Task: estimate the r2SCAN+rVV10 result for β-Si3N4(10-10) with 4.5 NH2 and 4.5 NH per nm², after adsorbing 0.8 HF per nm² (1.32 nm² cell) (remark: from a provisional projection).
Answer: initial mean ICOHP of intact Si–N backbonds, surface Si later bonded to 1 added F -8.15 eV and mean ICOHP of the intact Si–N back bonds after modification, for surface Si bonded to 1 added F -8.62 eV